{"formula": "reaction Rh(C2H4)2(acac)* → Rh(C2H4)2* + acac* on Rh(111) precovered with 5.7 NH per nm²", "case": "1.57 nm² cell, acac: acetylacetonate", "xc": "rev-vdW-DF2", "remark": "this method missed its lab check on clean surfaces' barriers; the barrier may be far too high, as the path may not begin at the reactant's lowest pose; it binds differently on the clean surface", "ΔETS relative to the clean surface (gas-phase reference for both) [eV]": 1.83}
{"formula": "reaction Ni(dmap)2* → Ni(dmap)* + dmap* on Al/Ni-terminated NiAl(110) precovered with 1.2 dmap per nm²", "case": "1.64 nm² cell, dmap: 1-dimethylamino-2-propoxide", "xc": "RPBE//rev-vdW-DF2", "remark": "the layer has a lower arrangement that the search missed; the search may have missed a lower arrangement of the layer; the clean surface was searched harder than the layer; DFT didn't follow the whole path; the clean surface's value is doubtful; it binds differently on the clean surface", "ΔETS relative to the clean surface (gas-phase reference for both) [eV]": 0.48}
{"formula": "the reaction MoO2Br2* → MoO2Br* + Br* on Mo(321) precovered with 6.3 Br per nm²", "case": "1.11 nm² cell", "xc": "RPBE//rev-vdW-DF2", "remark": "the saddle has no imaginary mode on a rigid slab; the layer rearranges into a higher form than its reference, and a lower one may exist; the clean surface's value is doubtful", "ΔETS relative to the clean surface (gas-phase reference for both) [eV]": 3.83}
{"formula": "H2O(a) → OH(a) + H(a) on Ru(0001) precovered with 2.9 trimethylenemethane/nm²", "case": "1.02 nm² cell, tmm: trimethylenemethane", "xc": "optB88-vdW//rev-vdW-DF2", "remark": "the same calculation in rev-vdW-DF2 missed its lab check on clean surfaces' barriers; it binds differently on the clean surface", "ΔETS relative to the clean surface (gas-phase reference for both) [eV]": 0.22}
{"formula": "SiH3Cl* → SiH2Cl* + H* step on Ni/Si-terminated NiSi(111) carrying 1.9 preadsorbed acetylacetonate (acac) ligands per nm²", "case": "1.54 nm² cell, acac: acetylacetonate", "xc": "optB88-vdW//rev-vdW-DF2", "remark": "the same calculation in rev-vdW-DF2 missed its lab check on clean surfaces' barriers; getting through the layer probably has a higher barrier; the clean surface's cell may differ in width; the clean surface's value is doubtful; it binds differently on the clean surface", "ΔETS relative to the clean surface (gas-phase reference for both) [eV]": -0.13}
{"formula": "reaction Al(CH3)2Cl* → Al(CH3)Cl* + CH3* on Al-terminated γ-TiAl(110) precovered with 6.6 I per nm²", "case": "surface cell area 1.37 nm²", "xc": "RPBE//rev-vdW-DF2", "remark": "the saddle has no imaginary mode on a rigid slab; the surface itself rearranges; the layer rearranges into a higher form than its reference, and a lower one may exist; may include a further rebuilding of the surface; it binds differently on the clean surface", "ΔETS relative to the clean surface (gas-phase reference for both) [eV]": 3.53}
{"formula": "H loss from Nb(CH3)3Cl2* to give Nb(CH2)(CH3)2Cl2* and H* on the Si-terminated (10-12) facet of NbSi2 already carrying 13.7 Si adatoms per nm²", "case": "surface cell area 1.53 nm²", "xc": "optB88-vdW//rev-vdW-DF2", "remark": "the same calculation in rev-vdW-DF2 missed its lab check on clean surfaces' barriers; the layer has a lower arrangement that the search missed; it binds differently on the clean surface", "ΔETS relative to the clean surface (gas-phase reference for both) [eV]": 1.31}
{"formula": "reaction Cu(hfac)(cod)* → Cu(CF3C(O)CC(CF3)O)(cod)* + H* on Al-terminated θ-CuAl2(001) precovered with 3.8 C2H5 per nm²", "case": "1.83 nm² cell, cod: 1,5-cyclooctadiene, hfac: hexafluoroacetylacetonate", "xc": "optB88-vdW//rev-vdW-DF2", "remark": "the same calculation in rev-vdW-DF2 missed its lab check on clean surfaces' barriers; the surface itself rearranges; the layer rearranges into a higher form than its reference, and a lower one may exist; it binds differently on the clean surface", "ΔETS relative to the clean surface (gas-phase reference for both) [eV]": 1.14}
{"formula": "SiH3CH3(a) → CH3(a) + SiH3(a) on Si-terminated TaSi2(10-12) with 3.9 adsorbed N(CH3)2 per nm²", "case": "surface cell area 1.53 nm²", "xc": "rev-vdW-DF2", "remark": "this method missed its lab check on clean surfaces' barriers; the layer rearranges into a higher form than its reference, and a lower one may exist; only an estimate, as no saddle converged; the clean surface's value is doubtful", "ΔETS relative to the clean surface (gas-phase reference for both) [eV]": 1.69}
{"formula": "O2* dissociation to 2 O* on Ir(211) + 1.6 hfac/nm²", "case": "1.82 nm² cell, hfac: hexafluoroacetylacetonate", "xc": "RPBE//rev-vdW-DF2", "remark": "the clean surface's value is doubtful; the clean surface's cell may differ in width", "ΔETS relative to the clean surface (gas-phase reference for both) [eV]": -0.26}
{"formula": "reaction Ni(CH2CHCH2)(Cp)* → Ni(cyclo[CCHCHCHCH])(CH2CHCH2)* + H* on Ni-terminated δ-Ni2Si(100) (axes b < a < c) precovered with 7.6 H per nm²", "case": "surface cell area 1.05 nm²", "xc": "optB88-vdW//rev-vdW-DF2", "remark": "the same calculation in rev-vdW-DF2 missed its lab check on clean surfaces' barriers; the layer rearranges into a higher form than its reference, and a lower one may exist; DFT didn't follow the whole path; it binds differently on the clean surface", "ΔETS relative to the clean surface (gas-phase reference for both) [eV]": 1.13}
{"formula": "surface reaction SiH3CH3(ads) → SiH2CH3(ads) + H(ads) on Co/Si-terminated CoSi(100) with 13.7 Si adatoms per nm²", "case": "surface cell area 1.17 nm²", "xc": "rev-vdW-DF2", "remark": "this method missed its lab check on clean surfaces' barriers; it binds differently on the clean surface", "ΔETS relative to the clean surface (gas-phase reference for both) [eV]": 1.29}